mBEEF run on TaTiSi in P6̄2m, No. 189 finished: N(E) within ~0.2 eV of EF = 0.720 states/eV per atom
TM run on Sc₂SbSe in P4/mmm, No. 123 finished: N(E) within ~0.2 eV of EF = 0.449 states/eV per atom, mean Fermi speed = 5.589 10⁵ m/s
GGA-PBEsol run on Zr₄CN₃ in R3̄m, No. 166, at a pressure of 6 GPa finished: N(E) within ~0.2 eV of EF = 0.292 states/eV per atom
HSE run on YAg₅Sb in P4/mmm, No. 123 (remark: doubtful: it relaxed to a cell whose proportions differ from the given one's by over 8%) finished: N(E) within ~0.2 eV of EF = 0.345 states/eV per atom
mBEEF run on YAu₃P in P4mm, No. 99 (remark: doubtful: it relaxed to a cell whose proportions differ from the given one's by over 8%) finished: N(E) within ~0.2 eV of EF = 0.263 states/eV per atom
optB88-vdW run on Sr₂PtAl in R3m, No. 160 finished: N(E) within ~0.2 eV of EF = 0.823 states/eV per atom, mean Fermi speed = 4.184 10⁵ m/s, G_VRH = 7.76 GPa, VRH Young's modulus = 21.34 GPa, C11 = 52.00 GPa, C12 = 36.70 GPa
WC run on FePdCu₂ in P4mm, No. 99, uniaxial strain ∥ [100]: -2% finished: N(E) within ~0.2 eV of EF = 0.589 states/eV per atom, mean Fermi speed = 4.383 10⁵ m/s, spin polarization near the Fermi level = -43.78 %, maximum local spin moment = 2.816 μ_B
HSE run on Ca3Hg2P4 in C2/m, on the lattice of Ca3Zn2P4 finished: N(E) within ~0.2 eV of EF = 0.032 states/eV per atom
HSE run on AgNiP in F-43m, on the lattice of CuNiP finished: N(E) within ~0.2 eV of EF = 0.384 states/eV per atom, maximum local spin moment = 0.051 μ_B
LAK run on W₅Al in P4/mmm, No. 123 finished: N(E) within ~0.2 eV of EF = 0.868 states/eV per atom
HSE run on BaLaPt2Zn2 in P-3m1 (remark: doubtful) finished: N(E) within ~0.2 eV of EF = 0.587 states/eV per atom
r2SCAN+SOC run on TiMo2Si2C5 in R3m, +2% biaxial strain in the (0001) plane finished: N(E) within ~0.2 eV of EF = 0.394 states/eV per atom, E(ε) − E(0) = 10.88 meV/atom, mean in-plane stress σ∥ (positive = tensile) = 7.162 GPa
r²SCAN run on MoNiCu in I4mm, No. 107 finished: N(E) within ~0.2 eV of EF = 0.636 states/eV per atom, mean Fermi speed = 4.657 10⁵ m/s
SG4 run on TiNbW2N4 in Amm2 finished: N(E) within ~0.2 eV of EF = 0.281 states/eV per atom
r²SCAN run on La3CoSn in Pm-3m, +1.6% biaxial strain in the (111) plane finished: N(E) within ~0.2 eV of EF = 0.683 states/eV per atom, E(ε) − E(0) = 5.050 meV/atom, mean in-plane stress σ∥ (positive = tensile) = 1.662 GPa
rev-vdW-DF2 run on Zr₃C₂ in R3̄m, No. 166 finished: N(E) within ~0.2 eV of EF = 0.416 states/eV per atom